Q: What does r²SCAN with semicore states give for an In atom (bonded to 5 O at 2.09 to 2.27 Å) (the lower in coupling of 2 such) in amorphous In-Ga-Zn oxide (In:Ga:Zn = 2:2:1) (defect-free, quenched sample 7) (remark: such values missed their lab check, which had only other elements; a learned potential made the glass)?
A: The quadrupole coupling constant C_Q of ¹¹⁵In is 162 MHz.

Task: estimate the PBE0-D3(BJ)/SMD//B3LYP-D4 with no outer waters result for [Pd(NH$_{3}$)$_{2}$(H$_{2}$O)$_{2}$]^2+ + NH$_{3}$ <=> [Pd(NH$_{3}$)$_{3}$(H$_{2}$O)]^2+ + H$_{2}$O (aqueous) (remark: the same calculation in ωB97M-V/SMD missed its lab check; the method's mean absolute error on like measurements is 8.8 log units).
Answer: log10 of the stability constant at 25 °C 12.5

Q: What does LDA give for polar orthorhombic (Pca21) Hf0.5Zr0.5O2 with La on 6.25% of the cation sites and compensating vacancies on 1.56% of the O sites ((001) film at 0% biaxial strain, one quasi-random Hf15Zr15La2O63 cell, uniform polarization reversal through the tetragonal structure) (remark: not checked against measurements; the tetragonal structure is distorted)?
A: The ferroelectric switching barrier is 50.4 meV per formula unit, the ΔE(reversed − initial), same dopant site occupancy is 37.9 meV per formula unit and the ½ΔP on switching, c-axis component is 48.1 μC/cm².

Q: What does GGA-PBEsol give for vacancy-mediated tantalum diffusion on the cobalt sublattice in hcp Co (P6$_{3}$/mmc) (path: the lowest for long-range travel) (remark: a rival form or path lies close; the same calculation in RPBE missed its lab check)?
A: The minimum eigenvalue of ΔP$_{ij}$ = P$_{ij}$(saddle) − ⟨P$_{ij}$(ground state)⟩, averaged over orientations, P being the elastic dipole tensor (positive for expansion) is -2.3 eV, the intermediate principal value of the saddle-point elastic dipole tensor relative to the orientation-averaged ground state (positive = expansive) is 4.9 eV and the highest principal value of the activation elastic dipole tensor (saddle point minus orientation-averaged ground state, positive for expansion) is 7.5 eV.

Task: estimate the RPBE on rescaled r²SCAN geometries result for the Si-H pair (Si on Cu's site and interstitial H) in Cu (Fm-3m) (108-site supercell, 3.16 Å apart, sharing 3 host neighbours, H beside 6 Cu) (remark: not checked against measurements).
Answer: E$_{b}$ (positive if bound) -0.011 eV

Q: What does transition-state theory on rev-vdW-DF2//r²SCAN+rVV10 give for the reaction Hf(NMe2)4 → Hf(NMe2)3* + NMe2* (with further changes of bonds; Hf(NMe2)4 = tetrakis(dimethylamido)hafnium) on hydroxylated wurtzite ZnO(0001), with 5.6 bridging OH per nm² (1.08 nm² cell, gas at 10 Pa) (remark: this method missed its lab check on sticking probabilities; crowded by its periodic images; other bonds change too; the polar slab has an unscreened field; the saddle may be that of another motion; with estimated vibrations)?
A: The log10 of the reverse rate constant in s⁻¹ at 250 °C is 2.7.

Task: estimate the PBE0-D3(BJ) on r²SCAN+rVV10 geometries result for the reaction Si-O + HCl → Si-Cl + H-O of one molecule with one Si-O bond in fluorosilicate glass (SiOF) with 7% F (modelled as Si36F8O68) (at one 1.59 Å bond picked as typical, with the attacked Si bonded to 1 F and 3 O, and the leaving O to 2 Si at an angle of 153° to the bond) (remark: the same calculation in r2SCAN+rVV10 missed its lab check on reaction energies; the glass is a bond-switching model; the attacked bond doesn't fully break).
Answer: energy change on reaction, starting from the free gas and the gas-free glass (negative when favoured) 1.17 eV

Task: estimate the r²SCAN + a Boltzmann size-effect model result for ScRu2 (P63/mmc) ((10-11) top surface, current along [-12-10], single crystal with fully diffuse surfaces) (remark: not checked against measurements; its bulk resistivity comes from a calculation that missed its lab check).
Answer: square-wire resistivity at 295 K and 5 nm linewidth 100 μΩ-cm, square-wire resistivity at 295 K and 10 nm linewidth 86.8 μΩ-cm and square-wire resistivity at 295 K and 20 nm linewidth 80.3 μΩ-cm

Q: What does transition-state theory on optB88-vdW//r²SCAN+rVV10 give for the reaction [C2H6N]* + MoCp2H2 → H* + [C2H6N]MoH(C5H5)2 (MoCp2H2 = bis(cyclopentadienyl)dihydridomolybdenum) at a full inhibitor layer of bis(dimethylamino)dimethylsilane (bound by SiMe2(NMe2)2 → SiC4H12N* + C2H6N*; 1.1 per nm²) on bare TiN(100) surface (at a gas pressure of 10 Pa, in a 1.78 nm² simulation cell) (remark: not checked against measurements; from a constrained structure, not a true saddle; its electronic state is in doubt; the true top may be higher; with estimated vibrations)?
A: The log10 of the rate constant from the adsorbed state in s⁻¹ at 250 °C is -14.6.

Q: What does PBEsol on r²SCAN geometries give for an interstitial Li atom in organosilicate glass (SiCOH) with one methyl per three Si atoms (charge q = +1, average of all cells) (remark: not checked against measurements; the glass is a bond-switching model)?
A: The effective migration barrier over 10 Å, measured from the lowest site is 0.72 eV.

Q: What does GGA-PBEsol give for vacancy-mediated zirconium diffusion on the hafnium sublattice in baddeleyite-type HfO$_{2}$ (path: the lowest for long-range travel along one line, charge -4) (remark: a rival form or path lies close; not checked against measurements)?
A: The migration volume (positive if pressure raises the barrier) is -5.7 Å³, the strain derivative of the migration barrier for biaxial strain in the (001) plane (tensile positive) is 38 meV/% and the strain sensitivity of the diffusion (migration) barrier, ∂E$_{m}$/∂ε, uniaxial stress along [100], tension positive is 26 meV/%.

Task: estimate the ωB97M-V//ωB97X-D3(BJ) result for the gas-phase ion-pair formation e⁻ + HfCpMe → HfMe⁺ + Cp⁻ + e⁻ (remark: not checked against measurements; spin-contaminated).
Answer: thermodynamic energy threshold E$_{thr}$ at 0 K 8.95 eV

Task: estimate the r²SCAN molecular dynamics result for one impact of a neutral 15 eV Ar atom on structurally rearranged amorphous Si$_{3}$N$_{4}$ surface bearing NH$_{2}$ and NH groups (incident along the normal, aimed at a point 0.1 Å from the middle of the widest gap between the top atoms, on a line that passes 1.87 Å from H 2.1 Å below the top and 0.54 Å from N 3.1 Å below the top, slab at 0 K, depths below the host's highest atom, negative above it) (remark: the total energy wasn't well conserved; one trajectory, not a mean; a learned potential made the glass).
Answer: kinetic energy carried by the projectile 1.3 fs into the trajectory 15.04 eV, kinetic energy carried by the projectile 8.8 fs into the trajectory 15.01 eV, kinetic energy carried by the projectile 16.3 fs into the trajectory 14.43 eV, kinetic energy carried by the projectile 25.3 fs into the trajectory 10.26 eV, kinetic energy carried by the projectile 29.8 fs into the trajectory 6.56 eV and kinetic energy carried by the projectile 38.8 fs into the trajectory 2.30 eV

Task: estimate the r²SCAN-D4//ωB97X-D3(BJ) result for the reactant-side complex (gas-phase ligand exchange, MoF$_{6}$ + Al(C$_{2}$H$_{5}$)$_{3}$ → Mo(C$_{2}$H$_{5}$)F$_{5}$ + Al(C$_{2}$H$_{5}$)$_{2}$F) (total electron spin 0) (remark: not checked against measurements).
Answer: enthalpy change from the free reactants at 298 K -39.8 kJ mol⁻¹

Task: estimate the r²SCAN+rVV10 with PBEsol's Born charges and ε∞ result for rutile-structured TiO$_{2}$ with 4 aluminum substituted for titanium and 2 missing oxygen atoms per 12 formula units (lowest arrangement found, stress-free, space group Pmma, the ideal rutile cell's axes a ≤ b, single domain at 0 K and fixed strain) (remark: this method missed its lab check; undoped rutile TiO2 comes out much too soft).
Answer: mean static dielectric constant ε$_{0}$ 27.3, a-axis static dielectric constant 20.5, static permittivity ε$_{b}$ 20.5 and static permittivity parallel to the c axis 41.0

Task: estimate the optB88-vdW//rev-vdW-DF2 result for the reaction Mo(N(CH3)2)2* → Mo(N(CH3)2)* + N(CH3)2* on Si-terminated Mo3Si(110) (remark: this method puts whole depositions too far uphill).
Answer: reaction energy relative to isolated adsorbed species, without coadsorbate interactions 0.34 eV

Q: What does GGA-PBEsol give for wurtzite GaN containing 12.5 at.% boron relative to total cations (fully relaxed, one Ga$_{42}$B$_{6}$N$_{48}$ SQS, lowest unconstrained polarization switching pathway found for 48 f.u.) (remark: not checked against measurements)?
A: The ferroelectric switching barrier is 104.9 meV per formula unit.

Task: estimate the LAK on r²SCAN geometries result for an O atom (bonded to 2 Ga and 1 Zn; 3.87 Å from the defect) at interstitial H (charge +1; as a hydroxyl; nearest metals Zn at 2.4 Å, In at 2.7 Å, In at 2.9 Å, Zn at 2.9 Å and In at 2.9 Å) in am-InGaZnO$_{4}$ (remark: such values missed their lab check; a learned potential made the glass; includes a lasting rearrangement of the glass).
Answer: oxygen-17 quadrupolar coupling C_Q 3.94 MHz

Q: What does CCSD(T)//ωB97X-D3(BJ) give for gaseous GeEt (name: ethylgermanium) (remark: not checked against measurements)?
A: The first vertical ionization energy is 6.99 eV, the adiabatic ionization potential is 6.87 eV, the electron affinity (vertical) is 0.85 eV, the EA (adiabatic) is 0.89 eV and the E(neutral) − E(anion) at the anion's equilibrium geometry is 0.93 eV.

Task: estimate the harmonic transition-state theory on RPBE//rev-vdW-DF2 result for the AlBr$_{2}$Cl* → AlBrCl* + Br* step on the Al-terminated γ-TiAl(110) slab.
Answer: base-10 logarithm of the forward reaction rate constant in s⁻¹ at 200 °C 11.2, base-10 logarithm of the forward reaction rate constant in s⁻¹ at 300 °C 11.5, base-10 logarithm of the forward reaction rate constant in s⁻¹ at 400 °C 11.6, common logarithm of the rate constant of the back reaction in s⁻¹ per site, at 300 °C and unit coverages 11.1 and log10 of the reaction probability per incident gas molecule at 300 °C 0.0

Task: estimate the r²SCAN-D4//ωB97X-D3(BJ) result for the gas-phase dissociative ionization e⁻ + AlMe2(NEtMe) → AlMe(NEtMe) + CH3⁺ + 2 e⁻ (remark: not checked against measurements).
Answer: thermodynamic energy threshold E$_{thr}$ at 0 K 13.43 eV

Task: estimate the PBE0-D3(BJ) on r²SCAN+rVV10 geometries result for one CO molecule in organosilicate glass (SiCOH) with CH3/Si = 1 (Si$_{22}$C$_{22}$O$_{33}$H$_{66}$ model) (remark: not checked against measurements; the glass is a bond-switching model).
Answer: solution energy at the most stable site (relative to the free gas, negative if bound, median of 5 cells) -0.22 eV

Q: What does LAK on r²SCAN geometries give for an O atom (bonded to 3 In and 1 Zn; 3.02 Å from the defect) at an O vacancy (charge 0; the missing O was bonded to 4 In; nearest metals In at 1.7 Å, In at 1.9 Å, In at 2.1 Å, In at 2.6 Å and Zn at 3.2 Å) in amorphous mixed oxide of indium, gallium and zinc in the atomic proportions 5:1:3 (remark: such values missed their lab check; a learned potential made the glass; it may ionize in a larger cell)?
A: The oxygen-17 quadrupolar coupling C_Q is 2.59 MHz.

Q: What does rev-vdW-DF2 give for the decomposition of adsorbed SiHOCH(CH$_{2}$N(CH$_{3}$)$_{2}$)(CH$_{3}$) to adsorbed dmap and SiH on silicon-terminated NiSi$_{2}$(111) (dmap: 1-dimethylamino-2-propoxide)?
A: The oxygen-silicon distance in the activated complex (bond being broken) is 2.30 Å, the absolute value of the transition-state imaginary frequency, frozen slab is 156 cm⁻¹, the q$_{Bader}$(ads) at the TS is -0.60 e and the ZPE difference between transition state and initial state is -0.04 eV.

Task: estimate the optB88-vdW//rev-vdW-DF2 result for CCO(a) → CO(a) + C(a) on the nickel (111) surface (remark: not checked against measurements).
Answer: reaction energy relative to isolated adsorbed species, without coadsorbate interactions -0.22 eV

Q: What does r²SCAN-D4//ωB97X-D3(BJ) give for gaseous CF3CF=CH2 (name: 2,3,3,3-tetrafluoropropene) (remark: this method's mean absolute error is over its lab check's limit; the ion is at best metastable)?
A: The EA (adiabatic) is -0.24 eV.

Task: estimate the r²SCAN result for a nitrogen dopant on an oxygen site in beta-Ga$_{2}$O$_{3}$ (N relaxed away from the threefold O site next to two tetrahedrally coordinated Ga atoms, charge state +1).
Answer: N self-force constant along the softest principal axis 17.3 eV/Å², intermediate principal on-site spring constant k$_{mid}$ of nitrogen 21.4 eV/Å² and N self-force constant along the stiffest principal axis 21.5 eV/Å²

Task: estimate the HSE result for an unsaturated As bond with As, Ga and In back-bonds, one each, near the interface of Al$_{2}$O$_{3}$ on As-terminated In$_{0.5}$Ga$_{0.5}$As(001) (1.3 Å deep in In$_{0.5}$Ga$_{0.5}$As, measured from interface 2, its As-terminated (001) bottom face adjoining Al$_{2}$O$_{3}$) (remark: one site in one model; a metastable level; the defect moves or rebonds away from this site; this method failed its lab check on Si and SiC; includes rebonding).
Answer: ΔQ (+1/0) 13.3 amu^½ Å

Task: estimate the PBE0-D3(BJ)//ωB97X-D3(BJ) result for the gas-phase dissociative electron attachment e⁻ + LaCl3(OMe2) → LaCl3⁻ + Me2O (remark: not checked against measurements).
Answer: thermodynamic energy threshold E$_{thr}$ at 0 K -0.30 eV

Task: estimate the PBE0-D3(BJ)//ωB97X-D3(BJ) result for the gas-phase protolysis Si(CH3)3(N(CH3)2) + CH3OH → Si(CH3)2(N(CH3)2)(OCH3) + CH4.
Answer: enthalpy change of the reaction at 298 K -113.6 kJ mol⁻¹

Q: What does ωB97M-V//ωB97X-D3(BJ) give for gaseous HfCl3(OH) (name: trichloro(hydroxo)hafnium)?
A: The positive-ion energy change on relaxing from the neutral's geometry is -0.62 eV.

Task: estimate the r²SCAN+rVV10//rev-vdW-DF2 result for the reaction Ni(CH2CHCH2)(Cp)* → Ni(CH2CHCH)(Cp)* + H* on Ni/Si-terminated NiSi(111) (remark: this method puts whole depositions too far uphill).
Answer: reaction energy relative to isolated adsorbed species, without coadsorbate interactions -1.83 eV